First-principles data

crystal, space group, system, theory, computed smallest direct gap [eV]
Al2BP3, P3m1, "(0001) biaxial strain, ε = -0.8%", GGA-PBEsol, 1.281
Li2CaSiO4, I-42m, -, GGA-PBEsol, 5.817
LiAsF6, R-3, -, HSE06@PBE, 8.222
MgZnTe2, P63mc, -, LDA+U, 1.342